Crystal  Space group  System  Theory  Remark  Result
HfZr3Si2Ge2  No. 6  on the lattice of HfTi3Si2Ge2  rev-vdW-DF2  -  calculated band gap 0.00 eV
Ag3AlGa2S6  No. 159  -  LDA  doubtful: it includes the strain energy of another functional's geometry  relative energy taking the P31m atomic ordering with 67% unlike-species pairs as zero -0.250 meV/atom
MgMn2Hg2Te5  No. 8  -  GGA-PBEsol  -  maximum site-projected spin moment 4.211 Bohr magnetons
C2Cl4N3P  No. 63  +1.5% biaxial strain in the (010) plane, other dimensions held  LDA  -  E(ε) − E(0) 0.775 meV/atom; mean in-plane stress σ_∥ (positive = tensile) 0.432 GPa
Sn6GeSi5  No. 156  +0.75% biaxial strain in the (11-20) plane  r²SCAN  -  unit cell dimension a 4.256 Å; c lattice constant 21.29 Å; density 4.630 g/cm³; ⟨d_NN⟩ 2.550 Å; smallest first-neighbour distance of silicon 2.385 Å; longest Si bond length in the first coordination shell 2.630 Å
PtSCl2  No. 2  +1.2% biaxial strain in the (100) plane  TASK  -  calculated direct gap E_g,dir 2.374 eV
LuAuTe2  R-3m  -  MS0  -  electronic DOS in a window of about ±0.2 eV centered on the Fermi energy 0.141 states/eV per atom
VTa8  No. 139  -  GGA-PBEsol  -  density 16.07 g/cm³; ⟨d_NN⟩ 2.783 Å; unit cell dimension a 9.757 Å; c lattice constant 3.252 Å; avg. NN distance at the Ta site (8 neighbors) 2.824 Å